Crystal, Space group, Functional, Remark, Total energy with respect to the P4/nmm structure [meV/atom]
TiAg2, I4/mmm, OFR2, doubtful: it includes the strain energy of another functional's geometry, 68.13
LuSeF, P-6m2, DFT-r2SCAN, -, 2.09